Computed values

According to PBEsol, CaMgScIn (F-43m) has a DOS within ~0.4 eV of E<sub>F</sub> of 0.690 states/eV per atom.
At the HSE06 level, the (100) surface plane of Cd<sub>4</sub>MnS<sub>4</sub>Se (I-4) (4.6 Å thick film) shows a magnetization M of 0.5 μ_B/atom.